DFT results

| formula | system | theory | remark | result |
|---|---|---|---|---|
| wurtzite-type Al0.75Sc0.25N with gallium substituted on 16.7% of the cation sites | (0001) film, +3% biaxial strain, one Al28Sc12Ga8N48 SQS, single-domain | LDA | not checked against measurements | e33 piezoelectric coefficient 3.23 C/m2; e31 piezoelectric coefficient -0.64 C/m2; e15 piezoelectric coefficient -0.13 C/m2; e31,f -2.96 C/m2 |
| wurtzite-type BeO with magnesium substituted on 8.33% of the cation sites | no applied stress, one SQS realization with cell contents Be44Mg4O48, uniformly poled (one domain) | LDA | not checked against measurements | e33 piezoelectric coefficient 0.87 C/m2; e31 piezoelectric coefficient -0.39 C/m2; e15 piezoelectric coefficient -0.16 C/m2; e31,f -0.62 C/m2 |
| polar Pca2₁ HfO2 containing Al on 6.25% of cation sites together with compensating O-site vacancies on 1.56% of O sites | (001) layer strained biaxially by -1%, random alloy modelled by a single Hf30Al2O63 SQS, no domain walls, long axis as 1 and polarization direction as 3, fluorite taken as the nonpolar reference | PBEsol | not checked against measurements | e33 piezoelectric coefficient -0.89 C/m2; e31 piezoelectric coefficient -1.07 C/m2; e32 piezoelectric coefficient -1.39 C/m2; e15 piezoelectric coefficient -0.15 C/m2; e24 piezoelectric coefficient 0.93 C/m2 |
| wurtzite GaN with In on 4.17% of the cation sites | stress-free, one quasi-random Ga46In2N48 cell, single domain | LDA | not checked against measurements | e33 piezoelectric coefficient 0.83 C/m2; e31 piezoelectric coefficient -0.47 C/m2; e15 piezoelectric coefficient -0.33 C/m2; e31,f -0.68 C/m2 |
| La:ZrO2 (polar Pca2_1, 12.5% cation substitution, adjacent cation planes ⊥ a filled in sequence, compensating vacancies on 3.12% of O sites) | fully relaxed (zero stress), Zr28La4O62 supercell, single ferroelectric domain, Voigt axes 1 ∥ long lattice vector and 3 ∥ P counted from fluorite | PBEsol | not checked against measurements; a more distorted form of the stress-free polar phase is lower | e33 piezoelectric coefficient -0.91 C/m2; e31 piezoelectric coefficient -0.27 C/m2; e32 piezoelectric coefficient -2.02 C/m2; e15 piezoelectric coefficient -0.04 C/m2; e24 piezoelectric coefficient 0.42 C/m2 |
| polar Pca2₁ Hf0.5Zr0.5O2 containing Sr on 6.25% of cation sites together with compensating O-site vacancies on 3.12% of O sites | (001) layer strained biaxially by 0%, random alloy modelled by a single Hf15Zr15Sr2O62 SQS, no domain walls, long axis as 1 and polarization direction as 3, fluorite taken as the nonpolar reference | PBEsol | not checked against measurements | e33 piezoelectric coefficient -1.35 C/m2; e31 piezoelectric coefficient -1.15 C/m2; e32 piezoelectric coefficient -1.72 C/m2; e15 piezoelectric coefficient -0.27 C/m2; e24 piezoelectric coefficient 0.57 C/m2 |
| wurtzite-type GaN with boron substituted on 8.33% of the cation sites | (0001) film, 0% biaxial strain, one Ga44B4N48 SQS, single-domain | PBEsol | not checked against measurements | e33 piezoelectric coefficient 0.62 C/m2; e31 piezoelectric coefficient -0.39 C/m2; e15 piezoelectric coefficient -0.26 C/m2; e31,f -0.54 C/m2 |
| Li-P co-doped wurtzite AlN with 4.17% Li and 4.17% P on the cation sites | no applied stress, one SQS realization with cell contents Al44Li2P2N48, uniformly poled (one domain) | r2SCAN | not checked against measurements | e33 piezoelectric coefficient 1.46 C/m2; e31 piezoelectric coefficient -0.57 C/m2; e15 piezoelectric coefficient -0.29 C/m2; e31,f -0.98 C/m2 |